Calculated properties

the reaction AlClI2* → AlI2* + Cl* on Al-terminated γ-TiAl(110); r2SCAN+rVV10//rev-vdW-DF2 (remark: this method puts whole depositions too far uphill; the slab's lower magnetic state isn't used); ΔE of reaction with adsorbates at infinite separation 0.12 eV